First-principles data

r²SCAN+rVV10 run on anatase TiO2 with 2 Al for Ti and 1 O vacancy in 8 formula units, lowest arrangement found, (001) film at -2% biaxial strain, space group P1, the ideal anatase cell's axes a ≤ b (remark: this method missed its lab check; the anatase cell may be better seen as another phase, as it has trigonal-prismatic sites; the anatase cell is partly reconstructed; functionals give different forms of the anatase cell; r2SCAN+rVV10 missed a lab check of how strain shifts anatase's soft mode) finished: frequency of the c-polarised soft phonon = 317 cm-1, fraction of the c-axis ionic permittivity due to the soft mode = 0.18